DFT results

LDA gives HfTaIr₂ (space group No. 6) a density of states within about 0.2 eV of the Fermi energy of 0.562 states/eV per atom and an average vF of 4.121 10⁵ m/s.
rev-vdW-DF2 predicts that Na4AgI5 (space group Immm) has a calculated band gap Eg of 2.25 eV.
HSE06 gives WRu5Si4 (space group P4/mmm) a cell volume per atom of 12.6 Å³/atom.
PET-OMat-S (machine-learned potential) gives TlAlS₂ (space group No. 140) an enthalpy of formation of -0.84 eV per atom.